Calculated properties

formula & symmetry & theory & unscreened plasma energy of free electrons [eV] & least unscreened plasma energy over polarisations [eV] & lowest plasmon [eV] & plasmonic quality −ε1/ε2 at 633 nm & sunlight absorbed by an opaque piece [%] & daylight through a 10 nm film [%] \\
\hline
Y4TiIr5 & P4/mmm & DFT (r2SCAN) & 3.70 & 3.09 & 11.76 & 0.28 & 39 & 32 \\
Sr2Cu15Zn2 & R-3m & DFT (r2SCAN) & 4.82 & 4.47 & 10.00 & 1.3 & 24 & 36 \\
LaNi2In3 & P6/mmm & DFT (r2SCAN) & 2.99 & 2.78 & 12.48 & 0.21 & 42 & 31 \\
Sc2ZnIn5 & Amm2 & DFT (r2SCAN) & 4.51 & 4.45 & 12.28 & 0.42 & 33 & 18 \\